Calculated properties

NbCl5 + BH3 → NbHCl4 + BH2Cl (gas-phase ligand exchange)
functional: ωB97X-D3(BJ)
Nb–Cl interatomic distance for the bond that reacts in the first reactant: 2.30 Å
Nb–Cl Mayer bond order in the first reactant (reacting bond): 1.13
Nb Hirshfeld charge (first reactant): 0.74 e
d(B–H) of the reacting bond in the second reactant: 1.20 Å
Mayer bond order of the second reactant's reacting boron–hydrogen bond: 0.98
Hirshfeld atomic charge q(B) in the second reactant: 0.18 e

encounter complex of NbCl5 and SiCl2 preceding the gas-phase insertion that yields Nb(SiCl3)Cl4, singlet state
functional: ωB97X-D3(BJ)
Nb-Cl internuclear distance for the bond broken in going from reactants to products: 2.54 Å
Mayer bond order for the niobium–chlorine bond that undergoes cleavage in the reaction: 0.61
r_Nb–Si (bond formed during the reaction): 3.53 Å
Nb-Si MBO (bond formed on reaction): 0.03
r_Si–Cl (bond formed during the reaction): 2.33 Å
Si-Cl MBO (bond formed on reaction): 0.65